Simulation summary

According to harmonic transition-state theory on RPBE//rev-vdW-DF2, the dissociation of adsorbed MoBr3 into adsorbed MoBr2 and Br on Mo(111) (remark: the saddle is mainly another motion than the bond's breaking) has a lg(k_fwd/s⁻¹) at 200 °C of 11.9, a lg(k_fwd/s⁻¹) at 300 °C of 11.9, a lg(k_fwd/s⁻¹) at 400 °C of 12.0 and a 300 °C reverse rate constant per site at unit coverages, log10(k/s⁻¹) of 7.8. According to harmonic transition-state theory on optB88-vdW//rev-vdW-DF2, the reaction Rh(Cp)* + O* → Rh(cyclo[CCHCHCHCH])* + OH* on Rh(211) (remark: the same calculation in rev-vdW-DF2 missed its lab check on barriers) has a log₁₀(k_1/s⁻¹), forward step, per site with θ = 1 for each adsorbed reactant, T = 200 °C of 0.7, a log₁₀(k_1/s⁻¹), forward step, per site with θ = 1 for each adsorbed reactant, T = 300 °C of 2.8, a log₁₀(k_1/s⁻¹), forward step, per site with θ = 1 for each adsorbed reactant, T = 400 °C of 4.3 and a 300 °C reverse rate constant per site at unit coverages, log10(k/s⁻¹) of 3.4. At the harmonic transition-state theory on r2SCAN+rVV10//rev-vdW-DF2 level, the H-loss step HCN* → CN* + H* on the ScSi(010) slab (Sc/Si-terminated, bulk cell edges c < a < b) (remark: the same calculation in rev-vdW-DF2 missed its lab check on barriers; the program warned about an electronic state) shows a lg(k_fwd/s⁻¹) at 200 °C of 8.5, a lg(k_fwd/s⁻¹) at 300 °C of 9.3, a lg(k_fwd/s⁻¹) at 400 °C of 9.9, a 300 °C reverse rate constant per site at unit coverages, log10(k/s⁻¹) of 1.9 and a log10 of the reactive sticking probability at 300 °C of 0.0. At the harmonic transition-state theory on r2SCAN+rVV10//rev-vdW-DF2 level, the H-transfer step HCOOH(ad) + hfac(ad) → HCOO(ad) + hfacH(ad) on the (111) facet of Cu (Hhfac: hexafluoroacetylacetone (enol), hfac: hexafluoroacetylacetonate) (remark: the same calculation in rev-vdW-DF2 missed its lab check on barriers) shows a log₁₀(k_1/s⁻¹), forward step, per site with θ = 1 for each adsorbed reactant, T = 200 °C of 12.8, a log₁₀(k_1/s⁻¹), forward step, per site with θ = 1 for each adsorbed reactant, T = 300 °C of 12.8, a log₁₀(k_1/s⁻¹), forward step, per site with θ = 1 for each adsorbed reactant, T = 400 °C of 12.8 and a 300 °C reverse rate constant per site at unit coverages, log10(k/s⁻¹) of 13.1. According to harmonic transition-state theory on optB88-vdW//rev-vdW-DF2, the decomposition of adsorbed Al(CH3CH(CH2)CH3)F to surface-bound Al(CH3CH(CH2)CH3) and an adsorbed fluorine atom on the Al/Rh-terminated (110) surface of RhAl (remark: the same calculation in rev-vdW-DF2 missed its lab check on barriers) has a lg(k_fwd/s⁻¹) at 200 °C of 5.3, a lg(k_fwd/s⁻¹) at 300 °C of 6.7, a lg(k_fwd/s⁻¹) at 400 °C of 7.7 and a 300 °C reverse rate constant per site at unit coverages, log10(k/s⁻¹) of 11.9. According to harmonic transition-state theory on optB88-vdW//rev-vdW-DF2, the reaction CFO* → CO* + F* on Ru(0001) (remark: the same calculation in rev-vdW-DF2 missed its lab check on barriers) has a lg(k_fwd/s⁻¹) at 200 °C of 9.6, a lg(k_fwd/s⁻¹) at 300 °C of 10.2, a lg(k_fwd/s⁻¹) at 400 °C of 10.5 and a 300 °C reverse rate constant per site at unit coverages, log10(k/s⁻¹) of -0.8. According to harmonic transition-state theory on rev-vdW-DF2, the splitting of adsorbed SiClN(C(CH3)(NCH3))(CH3) into surface-bound SiCl and N,N'-dimethylacetamidinate fragments on the CoSi2(111) face terminated by silicon (Me-amd: N,N'-dimethylacetamidinate) (remark: this method missed its lab check on barriers) has a lg(k_fwd/s⁻¹) at 200 °C of 0.8, a lg(k_fwd/s⁻¹) at 300 °C of 2.9, a lg(k_fwd/s⁻¹) at 400 °C of 4.3 and a 300 °C reverse rate constant per site at unit coverages, log10(k/s⁻¹) of 4.4. According to harmonic transition-state theory on r2SCAN+rVV10//rev-vdW-DF2, the reaction Al(N(CH3)2)* + H* → Al* + HN(CH3)2* on Al-terminated RuAl(100) (remark: the same calculation in rev-vdW-DF2 missed its lab check on barriers) has a log₁₀(k_1/s⁻¹), forward step, per site with θ = 1 for each adsorbed reactant, T = 200 °C of -3.7, a log₁₀(k_1/s⁻¹), forward step, per site with θ = 1 for each adsorbed reactant, T = 300 °C of -0.6, a log₁₀(k_1/s⁻¹), forward step, per site with θ = 1 for each adsorbed reactant, T = 400 °C of 1.6 and a 300 °C reverse rate constant per site at unit coverages, log10(k/s⁻¹) of 4.2.